Computed values

A two-dimensional structure of PtNiO$_4$ [#12] (2L) was studied in LDA, where its electron affinity (EA) equals 7.11 eV.